First-principles data

With r²SCAN, we obtain for Cd$_2$Zn$_2$S$_3$Se (space group P3m1) (remark: doubtful) a c-axis κ$_{lat}$ at room temperature of 3.400 W m⁻¹ K⁻¹.
With r²SCAN, we obtain for YSbO4 (space group I41/amd) a formation energy of -2.45 eV atom⁻¹.
With GGA-PBEsol, we obtain for La$_2$Ir$_2$Zn (space group Immm) a polycrystalline P-wave velocity of 3.555 km/s, an aggregate shear-wave velocity V$_S$ of 1.399 km/s and a Debye temperature from elastic constants of 170.2 K.
Calculations on NH$_4$At (space group Imm2) (-2% biaxial strain in the (001) plane) with r²SCAN yield a calculated band-gap energy of 3.46 eV.